Simulation summary

Compound, Symmetry, System, Method, Remark, Result
monoclinic HfO2, -, "(Si_Hf + La_Hf) complex, charge 0, spin 1/2, about C1 symmetry, nucleus: O with 1 Si at 1.74 Å, 1 Hf at 2.26 Å and 1 La at 2.60 Å, 2.1 Å from the atom with the most spin", PBEsol on HSE06 geometries, "a lower, rearranged state exists", isotropic hyperfine parameter a for ¹⁷O -53.2 MHz; anisotropic part b of the ¹⁷O hyperfine interaction (A∥ = a_iso + 2b) -63.0 MHz; quadrupolar coupling constant χ of oxygen-17 6.62 MHz; atomic spin population (Voronoi partitioning) 0.395 electrons
theta-Al2O3, C2/m, "Si_Al, charge 0, spin 1/2, on the Al site with 4 O at a mean 1.77 Å, about C1 symmetry, nucleus: O with 1 Si at 1.69 Å and 2 Al at 1.88 to 1.92 Å, 1.69 Å from the atom with the most spin", r2SCAN on HSE06 geometries, this charge is never the stable one; in a test radical the isotropic part was over 25% off the all-electron value, isotropic hyperfine parameter a for ¹⁷O -120 MHz; anisotropic part b of the ¹⁷O hyperfine interaction (A∥ = a_iso + 2b) -9.47 MHz